DFT results

When the reaction Hf(NMe2)4 → Hf(NMe2)3* + NMe2* (Hf(NMe2)4 = tetrakis(dimethylamido)hafnium) at a full inhibitor layer of trimethoxy(propyl)silane (bound by Si(nPr)(OMe)3 → SiC5H13O2* + CH2O* + ½ H2; 2.0 per nm²) on bare Mo(110) slab (1.54 nm² cell, gas at 10 Pa) is calculated with transition-state theory on optB88-vdW//r²SCAN+rVV10 (remark: not checked against measurements; an unconfirmed saddle; the inhibitors move aside, over an unknown barrier; with estimated vibrations), the log10 k_fwd (k_fwd in s⁻¹, adsorbed reactant) at 250 °C is -6.6.
When a Hf atom (bonded to 6 O at 2.06 to 2.24 Å; 5.3 Å into the monoclinic HfO2(001) from the electrode's outer plane) in a stack of monoclinic HfO2(001) between TaN(001) electrodes is calculated with r2SCAN (remark: one small model of the interface; the stack has a lower, rebuilt form), the ground-state QTAIM charge of Hf is 2.40 e.
When the gas-phase reaction InCl2(OSiH3) → InCl2 + OSiH3 is calculated with r²SCAN-D4//PBE0-D3(BJ) (remark: not checked against measurements), the bond dissociation enthalpy at 298 K is 332.9 kJ/mol.
We ran r²SCAN-D4//ωB97X-D3(BJ) on the gas-phase dissociative electron attachment e⁻ + SiI(OMe)3 → SiI(OMe)2⁻ + OCH3 (remark: not checked against measurements) and found that its 0 K thermochemical limit for the reaction is 2.59 eV.
We ran optB88-vdW//rev-vdW-DF2 on the formation of MoO₂* and NH₃* from MoO₂(NH₃)* on the Mo/N-terminated (001) facet of β-phase Mo₂N (remark: the same calculation in rev-vdW-DF2 missed its lab check) and found that its reaction barrier measured from the adsorbed reactant is 0.64 eV.
We ran PBEsol on r²SCAN+rVV10 geometries on a wurtzite-structured Al₀.₆₇Sc₀.₃₃N bulk crystal (ordered alloy with zigzag chains of the rarer cation, at +1% biaxial strain in its (0001) plane) (remark: not checked against measurements) and found that its optical permittivity normal to (0001) is 5.75.
We ran binary-encounter-Bethe (BEB) theory on Hartree-Fock orbitals with an ωB97M-V threshold on gaseous AlMeI (name: iodo(methyl)aluminium) (remark: not checked against measurements) and found that its peak value of the total electron ionisation cross-section Q_ion is 11.9 Å² and its incident electron energy at maximum ionization cross section is 55 eV.
We ran LAK on r²SCAN geometries on a Zn atom (bonded to 3 O; 2.50 Å from the defect) at interstitial H (charge -1; as a hydroxyl; nearest metals Zn at 2.5 Å, Zn at 2.5 Å, Zn at 2.6 Å, Zn at 2.8 Å and Zn at 3.0 Å) in a-In–Ga–Zn–O with cation ratio In:Ga:Zn = 1:3:6 (remark: such values missed their lab check; a learned potential made the glass; it may ionize in a larger cell; metals trap two of the electrons, and in HSE06 such forms are almost never as stable as charge +1) and found that its ⁶⁷Zn quadrupolar coupling constant C_Q is 18.6 MHz.